First-principles data

Compound; Case; Method; Remark; Arrhenius activation energy for product desorption into the gas phase at 250 °C [eV]; log10 of the first-order rate constant for desorption of the gaseous product in s⁻¹ at 250 °C
amorphous SiO2 with 4.1 OH/nm²; "reaction O-H* + Ru(EtCp)(NC4H4) → O-Ru(EtCp)* + pyrrole (Ru(EtCp)(NC4H4) = (ethylcyclopentadienyl)(pyrrolyl)ruthenium) at a full inhibitor layer of bis(dimethylamino)dimethylsilane (bound by SiMe2(NMe2)2 + H* → SiC4H12N* + C2H7N; 2.1 per nm²), A = 1.45 nm², P = 10 Pa"; transition-state theory on ωB97M-V//r2SCAN+rVV10; "not checked against measurements; one patch of a glass that a learned potential made; the slab has a lower form; with estimated vibrations"; 0.85; 9.5